DFT results

hexagonal gallium mononitride, Mo substituting for Ga (Mo_Ga) / r2SCAN with HSE06 band edges (remark: less sure for a partly filled d or f shell; an unsure finite-size correction; the host's gap may be too narrow) / (3+/2+) CTL above the VBM: 1.02 eV / (3+/2+) CTL below the CBM: 2.20 eV
baddeleyite (zirconium oxide), O–Cl defect pair (O_i–Cl_O), in its lowest form at each charge / DD-r2SCAN (remark: not checked against measurements) / (−/2−) CTL above the VBM: 5.58 eV / ∂(ε(-1/-2) − E_VBM)/∂P: 21 meV/GPa / pressure coefficient of the depth of the (-1/-2) charge transition level below the conduction band edge: -19 meV/GPa
zinc-blende InP (space group F-43m), vacancy of In, net spin 2 μB at charge -1 and 1 μB at charge -2 / r2SCAN (remark: the same atoms are lower as another defect; the spin is unsure; this method missed its lab check) / (−/2−) CTL above the VBM: 0.46 eV / (−/2−) CTL below the CBM: 0.57 eV
interstitially incorporated Ru in amorphous In2O3, mean over cells' lowest sites / r2SCAN+rVV10 on r2SCAN geometries (remark: not checked against measurements; a learned potential made the glass; charge or spin leaves the guest in some cells; inside a band) / (0/−) CTL above the VBM: 2.66 eV
an adatom of Mg on free-standing monolayer h-BN / rev-vdW-DF2 (remark: such values missed their lab check) / (+/0) CTL above the VBM: 0.35 eV / (+1/0) charge transition level relative to the vacuum level: -5.63 eV
an extra Bi atom in organosilicate glass (SiCOH) with CH2 as a quarter of its bridges, mean over cells' lowest sites / r2SCAN+rVV10 on r2SCAN geometries (remark: not checked against measurements; the glass is a bond-switching model; inside a band) / (3+/2+) CTL above the VBM: -0.69 eV
A-lanthanum(III) oxide, Sn substituting for La (Sn_La) / DD-RSH-CAM (remark: r2SCAN misplaces the host's 4f levels; the host's gap may be too wide; this method missed its lab check) / (+/−) CTL above the VBM: 3.73 eV / (+/−) CTL below the CBM: 2.55 eV
α-quartz silicon(IV) oxide, vacancy–vacancy defect pair (Va_Si–Va_O), net spin 0 μB at charge +2 and 1 μB at charge +1, in a metastable form at charge +2 / r2SCAN (remark: a lower electronic state was found; it has rearranged away from the named sites; one charge is never the lowest (negative U); an unsure charge correction; less sure for a partly filled level; one charge would lose its carrier to a band; this method missed its lab check) / (2+/+) CTL above the VBM: -0.32 eV / (2+/+) CTL below the CBM: 6.93 eV
Mg_Sn defect in a free-standing 1T-SnSe2 monolayer / dielectric-dependent range-separated hybrid r2SCAN (remark: one charge is never the lowest in HSE06 (negative U); such values missed their lab check) / (0/−) CTL above the VBM: 1.91 eV / (0/−) CTL below the CBM: 0.45 eV / (0/-1) charge transition level relative to the vacuum level: -5.13 eV / (−/2−) CTL above the VBM: 1.52 eV / (−/2−) CTL below the CBM: 0.84 eV / (-1/-2) charge transition level relative to the vacuum level: -5.52 eV
gamma-indium(II) selenide, I substituting for Se (I_Se), on the 3a site with 3 In neighbours at a mean 2.65 Å / HSE06 + a hydrogenic model with r2SCAN's band mass (remark: this method missed its lab check) / (+/0) CTL above the VBM: 1.14 eV / (+/0) CTL below the CBM: 0.02 eV
m-hafnium(IV) oxide, substitutional technetium on the hafnium site, ground-state configuration in each charge state / r2SCAN (remark: not checked against measurements) / (+/0) CTL above the VBM: 1.43 eV / ∂(ε(+1/0) − E_VBM)/∂P: 32 meV/GPa / pressure coefficient of the depth of the (+1/0) charge transition level below the conduction band edge: -27 meV/GPa
V_Mo with a neighbouring H adatom in free-standing 1L 2H-MoTe2 / HSE06 (remark: such values missed their lab check) / (2+/+) CTL above the VBM: -0.39 eV / (2+/+) CTL below the CBM: 1.96 eV / (+2/+1) charge transition level relative to the vacuum level: -5.60 eV
nitrogen incorporated in place of oxygen in an amorphous oxide of In, Ga and Zn in the atomic ratio 2:1:1, at an O site originally bonded to Zn at 1.98 Å, In at 2.07 Å, In at 2.15 Å, In at 2.28 Å / HSE06 (remark: a learned potential made the glass; not checked against measurements, and a related check on crystals missed; one site in one model) / (+/−) CTL above the VBM: 1.66 eV
wurtzite aluminium nitride, P substituting for Al (P_Al), in its lowest form at each charge / DD-r2SCAN (remark: not checked against measurements) / (2+/0) CTL above the VBM: 4.61 eV / ∂(ε(+2/0) − E_VBM)/∂P: 25 meV/GPa / pressure coefficient of the depth of the (+2/0) charge transition level below the conduction band edge: 19 meV/GPa
substrate-free 1L black phosphorus (phosphorene) with one adsorbed In atom / HSE06 (remark: depends on the cell's size; such values missed their lab check) / (+/0) CTL above the VBM: 1.11 eV / (+/0) CTL below the CBM: 0.49 eV / (+1/0) charge transition level relative to the vacuum level: -4.35 eV / (0/−) CTL above the VBM: 2.00 eV / (0/−) CTL below the CBM: -0.40 eV / (0/-1) charge transition level relative to the vacuum level: -3.46 eV
zircon-type hafnium(IV) silicate, P substituting for Si (P_Si), net spin 1 μB at charge -4 and 0 μB at charge -5 / DD-r2SCAN (remark: it has rearranged away from the named sites; one charge is never the lowest (negative U); an unsure charge correction) / (4−/5−) CTL above the VBM: 7.37 eV / (4−/5−) CTL below the CBM: 1.21 eV
Sb_S defect in a free-standing 1T-HfS2 monolayer / r2SCAN+rVV10 (remark: such values missed their lab check) / (0/−) CTL above the VBM: 1.13 eV / (0/−) CTL below the CBM: 0.50 eV / (0/-1) charge transition level relative to the vacuum level: -5.58 eV
diamond-cubic Ge (space group Fd-3m), Mn on Ge's site, net spin 4 μB at charge -1 and 5 μB at charge -2 / r2SCAN (remark: this method missed its lab check) / (−/2−) CTL above the VBM: 0.37 eV / (−/2−) CTL below the CBM: 0.08 eV; vs measured: Ge (Fd-3m): defect level above the valence band = 0.16 eV (for Mn, double acceptor, first level (0/-)), defect level below the conduction band = 0.37 eV (for Mn, double acceptor, A2- state, resistivity)
an extra Tl atom in amorphous InGaZnO4, mean over cells' lowest sites / r2SCAN (remark: not checked against measurements; a learned potential made the glass; charge or spin leaves the guest in some cells; a charge between them is left out, as it didn't stay on the guest) / (3+/+) CTL above the VBM: 0.57 eV
anatase titanium(IV) oxide, Fe substituting for Ti (Fe_Ti), in its lowest form at each charge / DD-r2SCAN (remark: not checked against measurements) / (0/−) CTL above the VBM: 1.26 eV / ∂(ε(0/-1) − E_VBM)/∂P: 19 meV/GPa / pressure coefficient of the depth of the (0/-1) charge transition level below the conduction band edge: -20 meV/GPa
substrate-free 1L 2H-WS2 with one Zr adatom / r2SCAN+rVV10 + SOC (remark: the same atoms are lower as another defect; such values missed their lab check) / (+/0) CTL above the VBM: 1.00 eV / (+/0) CTL below the CBM: 0.71 eV / (+1/0) charge transition level relative to the vacuum level: -4.72 eV / (0/−) CTL above the VBM: 2.05 eV / (0/−) CTL below the CBM: -0.33 eV / (0/-1) charge transition level relative to the vacuum level: -3.68 eV
Bi on Se's site in free-standing monolayer SnSe (puckered) / dielectric-dependent range-separated hybrid r2SCAN (remark: such values missed their lab check) / (+/0) CTL above the VBM: 0.60 eV / (+/0) CTL below the CBM: 1.59 eV / (+1/0) charge transition level relative to the vacuum level: -4.48 eV / (0/−) CTL above the VBM: 0.88 eV / (0/−) CTL below the CBM: 1.31 eV / (0/-1) charge transition level relative to the vacuum level: -4.21 eV
zinc-blende Ge0.5Si0.5, Nb substituting for Si (Nb_Si) / r2SCAN with HSE06 band edges (remark: less sure for a partly filled d or f shell; a charge may not be stable) / (+/0) CTL above the VBM: 0.11 eV / (+/0) CTL below the CBM: 0.99 eV
tetragonal magnesium difluoride, As substituting for Mg (As_Mg) / HSE06 (remark: the host's gap may be too narrow) / (2−/3−) CTL above the VBM: 8.70 eV / (2−/3−) CTL below the CBM: 0.77 eV
nitrogen incorporated in place of oxygen in an amorphous oxide of In, Ga and Zn in the atomic ratio 1:3:2, at an O site originally bonded to Ga at 1.84 Å, Zn at 1.89 Å, In at 2.16 Å / HSE06 (remark: a learned potential made the glass; not checked against measurements, and a related check on crystals missed; one site in one model; may include the glass's own relaxation) / (+/−) CTL above the VBM: 1.68 eV
sinoite (disilicon dinitride oxide), B substituting for O (B_O) / G0W0@r2SCAN + r2SCAN relaxation energies (remark: an unsure finite-size correction; the host's gap may be too narrow; not converged with the cell's size; not checked against measurements) / (3+/+) CTL above the VBM: 1.36 eV
alpha-Al2O3 (space group R-3c), B on O's site / DD-RSH-CAM (remark: a charge may not be stable; the host's gap may be too wide) / (+/0) CTL above the VBM: 6.08 eV / (+/0) CTL below the CBM: 3.90 eV / (0/−) CTL above the VBM: 6.19 eV / (0/−) CTL below the CBM: 3.79 eV
N on O's site in amorphous In-Ga-Zn oxide (In:Ga:Zn = 2:1:2), at an O site originally bonded to Zn at 1.88 Å, Ga at 2.07 Å, In at 2.16 Å, In at 2.34 Å / r2SCAN (remark: a learned potential made the glass; not checked against measurements, and a related check on crystals missed; one site in one model) / (+/−) CTL above the VBM: 0.60 eV
c-boron monoarsenide, Sb substituting for B (Sb_B) / G0W0@r2SCAN + r2SCAN relaxation energies (remark: an unsure finite-size correction; not converged with the cell's size; not checked against measurements) / (2+/+) CTL above the VBM: 1.05 eV
monoclinic gallia, H–vacancy defect pair (H_i–Va_Ga), in its lowest form at each charge / r2SCAN (remark: not checked against measurements) / (−/2−) CTL above the VBM: 1.29 eV / ∂(ε(-1/-2) − E_VBM)/∂P: 18 meV/GPa / pressure coefficient of the depth of the (-1/-2) charge transition level below the conduction band edge: 27 meV/GPa
InGaZnO4 (space group P2/m), vacancy of O, with its cations ordered, in its lowest form at each charge / r2SCAN (remark: its two charges lie on unlike sites or axes; not checked against measurements) / (2+/0) CTL above the VBM: 1.51 eV / ∂(ε(+2/0) − E_VBM)/∂P: -40 meV/GPa / pressure coefficient of the depth of the (+2/0) charge transition level below the conduction band edge: 60 meV/GPa
Ti_S defect in a free-standing 1T-SnS2 monolayer / r2SCAN+rVV10 (remark: the same atoms are lower as another defect; an unsure charge correction; such values missed their lab check) / (2+/+) CTL above the VBM: 0.51 eV / (2+/+) CTL below the CBM: 1.44 eV / (+2/+1) charge transition level relative to the vacuum level: -6.60 eV